Calculated properties

At the r²SCAN level, BaAgScS3 (barium silver scandium sulfide) (Cmcm, no. 63) shows an energy separation ΔE to the next valence band of 0.05 eV.